| formula | space group | case | method | remark | result |
|---|---|---|---|---|---|
| LiZr2S4 | #12 | -1.2% biaxial strain in the (100) plane | PBEsol | - | mean density of states in a window of roughly ±0.2 eV centred on E_F 0.297 states/eV per atom; energy difference ΔE with respect to the unstrained lattice 2.980 meV/atom; average in-plane stress (tensile positive) -2.087 GPa |
| B2 RuTa | - | - | BLYP | - | mean density of states in a window of roughly ±0.2 eV centred on E_F 1.655 states/eV per atom; average Fermi velocity 3.206 10⁵ m/s |
| GaCoO3 | #221 | on the lattice of InCoO3 | r2SCAN | - | mean density of states in a window of roughly ±0.2 eV centred on E_F 0.651 states/eV per atom; spin polarization around the Fermi energy -64.58 %; highest spin moment of any atom 1.671 μB |
| Mo6CoAg | #200 | +1.6% biaxial strain in the (001) plane, other dimensions held | PBEsol | - | mean density of states in a window of roughly ±0.2 eV centred on E_F 1.146 states/eV per atom; spin polarization around the Fermi energy -21.99 %; highest spin moment of any atom 0.982 μB; energy difference ΔE with respect to the unstrained lattice 13.42 meV/atom; average in-plane stress (tensile positive) 8.668 GPa |
| ZrTaSe4 | #164 | - | PBE+D3(BJ) | - | mean density of states in a window of roughly ±0.2 eV centred on E_F 0.431 states/eV per atom; directionally averaged bare plasma frequency 3.239 eV; intraband plasma energy for polarisation parallel to the basal plane 3.931 eV; ω_p ∥ c 0.756 eV; orientationally averaged ρλ figure of merit 22.40 10⁻¹⁶ Ω m²; basal-plane ρλ 15.20 10⁻¹⁶ Ω m² |
| CuInAg | #107 | - | PBE | - | mean density of states in a window of roughly ±0.2 eV centred on E_F 0.262 states/eV per atom |
| La2BiAlO6 | P4/mmm | - | LDA | doubtful | mean density of states in a window of roughly ±0.2 eV centred on E_F 0.152 states/eV per atom |
| Ta2CrV2N5 | #156 | +1% uniaxial strain along [0001] | r2SCAN | - | mean density of states in a window of roughly ±0.2 eV centred on E_F 0.237 states/eV per atom |